{"compound": "TaNbCN", "space_group": "Pmm2", "system": "P substituting for N (next to 2 Nb and 4 Ta), 12.5% P", "method": "GGA-PBEsol", "N(E) within ~0.4 eV of EF [states/eV per atom]": 0.359}
{"compound": "trigonal Pt₂Ga₃", "space_group": "P3̄m1, no. 164", "system": "neutral interstitial Ga (Gaᵢ), 30-atom host supercell, Pt-rich regime", "method": "r²SCAN", "E_form [eV]": 2.91}
{"compound": "SnPtSSe3", "space_group": "Pm", "method": "GLLB-SC", "remark": "doubtful", "conduction-band effective mass [m_e]": 0.38}
{"compound": "WNbTe₄", "system": "neutral Nb antisite on the Te site (Nb(Te)) (next to 2 Nb and 1 W) in a sheet, cell size N_atoms = 36", "method": "r²SCAN", "thickness d from the bottommost to the topmost atom [Å]": 4.156, "average outward displacement of the defect's nearest neighbors [Å]": -0.082, "max. displacement of host atoms [Å]": 0.302}